Calculated properties

Formula & Space group & Theory & Result & measured \\
\hline
BaSrCu$_2$S$_3$ & P2$_1$, No. 4 & DFT (r2SCAN) & magnetic moment per atom 0.0 μB per atom & - \\
wurtzite MnN & - & DFT (r2SCAN) & calculated density 5.20 g cm⁻³; signed distance to the hull of all other phases (positive above) 183 meV/atom; E$_{coh}$ per atom 4.41 eV/atom; DOS at the Fermi level 0.42 per eV per atom & - \\
Cu$_2$ZnFeAl$_3$Te$_8$ & P-42$_1$m, No. 113 & hybrid DFT (HSE06) & calculated E$_{gap}$ 1.0 eV & - \\
Hf$_2$ZrTaFe$_8$ & P3m1, No. 156 & r2SCAN with spin-orbit coupling, self-consistent & magnetic anisotropy energy density K calculated self-consistently with r²SCAN 0.29 MJ/m³; self-consistent r2SCAN magnetic anisotropy energy per magnetic atom 0.039 meV & - \\
TaRu$_{16}$Si$_{15}$ & Fm-3m, No. 225 & DFT (r2SCAN) & signed distance to the hull of all other phases (positive above) 29 meV/atom; DOS at the Fermi level 0.14 per eV per atom & - \\
CaCO$_3$ & C2/c, No. 15 & DFT (r2SCAN) & E$_{form}$ -2.2 eV/atom & CaCO3 (trigonal, R-3c): formation enthalpy -1207 kJ/mol \\
YSn$_4$Ta$_3$O$_{13}$ & P1, No. 1 & DFT (r2SCAN) & magnetic moment per atom 0.0 μB per atom & - \\
Pd$_5$Ag$_2$Si$_3$ & P-1, No. 2 & DFT (r2SCAN) & E$_{form}$ -0.5 eV/atom & - \\
K2TaNb3O11 & P1 & DFT (r2SCAN) & calculated E$_{gap}$ 3.0 eV & - \\
MnCrF$_7$ & C2, No. 5 & r2SCAN+U+rVV10 & E$_{form}$ -2.7 eV/atom & - \\
ScVAsSe2 & P2/m & r2SCAN+rVV10 & average volume per atom 21 Å3/atom & - \\
(100) NaCdBi surface & Pnma, No. 62 & DFT (r2SCAN) & workfunction 2.9 eV & - \\